Computed values

According to DFT-r2SCAN, Mg2TeSe in P-4m2 has a magnetic moment per atom of 0.0 μ_B/atom.
According to DFT-r2SCAN, In4SbS8 in F-43m has a magnetic moment per atom of 0.0 μ_B/atom.
At the DFT-r2SCAN level, Sr2Pd4Tl3 in Cmce shows a magnetic moment per atom of 0.0 μ_B/atom.
At the r2SCAN+rVV10 level, MgZnPN3 in Cc shows a magnetic moment per atom of 0.0 μ_B/atom.
At the DFT-r2SCAN level, Ca3PtZn2 in Pnma shows a magnetic moment per atom of 0.0 μ_B/atom.
According to DFT-r2SCAN, Zr4Rh7Si6 in Im-3m has a magnetic moment per atom of 0.0 μ_B/atom.
At the DFT-r2SCAN level, NiAsO3 in P-31m shows a magnetic moment per atom of 0.0 μ_B/atom.
At the DFT-PBEsol level, Nb5Ge4 in Pnma shows a magnetic moment per atom of 0.0 μ_B/atom.
At the DFT-r2SCAN level, Cu3TaSe2S2 in Cmm2 shows a magnetic moment per atom of 0.0 μ_B/atom.
According to DFT-r2SCAN, titanium(III) oxyfluoride in P4/mmm (remark: the magnetic order is undecided) has a magnetic moment per atom of 0.0 μ_B/atom.
At the DFT-r2SCAN level, YZr4N6 in Cmcm shows a magnetic moment per atom of 0.0 μ_B/atom.
At the DFT-r2SCAN level, Li2UCl6 in P-31m (remark: the magnetic order is undecided) shows a magnetic moment per atom of 0.2 μ_B/atom.
According to DFT-r2SCAN, La3SbN2 in P2_1/m has a magnetic moment per atom of 0.0 μ_B/atom.
According to DFT-r2SCAN, LiYbPb in P-6m2 has a magnetic moment per atom of 0.0 μ_B/atom.
According to DFT-r2SCAN, manganese orthotellurate in R-3 has a magnetic moment per atom of 0.0 μ_B/atom.
According to DFT-r2SCAN, BeGa2O4 in R-3 has a magnetic moment per atom of 0.0 μ_B/atom.
According to DFT-HSE06, Zn3Ga2Se6 in Cm has a magnetic moment per atom of 0.0 μ_B/atom.
According to DFT-r2SCAN, HgAuTeF in P2_1/m has a magnetic moment per atom of 0.0 μ_B/atom.
According to DFT-r2SCAN, Ag2HgSiSe2S2 in Pmn2_1 has a magnetic moment per atom of 0.0 μ_B/atom.
According to r2SCAN+U, Tl2Cu3(SeO3)6 in P-1 has a magnetic moment per atom of 0.0 μ_B/atom.
According to r2SCAN+U, Ga2VO4 in Imma has a magnetic moment per atom of 0.0 μ_B/atom.
At the DFT-r2SCAN level, MnRh4In3 in P4/mmm shows a magnetic moment per atom of 0.6 μ_B/atom.
At the optB86b-vdW level, Tl2Zr(BO3)2 in R-3m shows a magnetic moment per atom of 0.0 μ_B/atom.
According to DFT-r2SCAN, ilmenite cadmium metastannate has a magnetic moment per atom of 0.0 μ_B/atom.
At the DFT-HSE06 level, Nd2SnTe in I4_1/amd (remark: 4f moments left out) shows a magnetic moment per atom of 0.0 μ_B/atom.
According to r2SCAN+rVV10, InZr2S4 in P2/m has a magnetic moment per atom of 0.0 μ_B/atom.
According to r2SCAN+rVV10, BiZrO4 in P-1 has a magnetic moment per atom of 0.0 μ_B/atom.
According to DFT-r2SCAN, Ti3Se4 in P63/m has a magnetic moment per atom of 0.0 μ_B/atom.
According to DFT-r2SCAN, AuCrSe2 in R-3m has a magnetic moment per atom of 0.0 μ_B/atom.
According to DFT-HSE06, CrVO4-type indium(III) phosphate has a magnetic moment per atom of 0.0 μ_B/atom.
According to DFT-r2SCAN, Ag3Se4Cl in R3m has a magnetic moment per atom of 0.0 μ_B/atom.
At the DFT-r2SCAN level, Y2CoRu3 in R-3m shows a magnetic moment per atom of 0.1 μ_B/atom.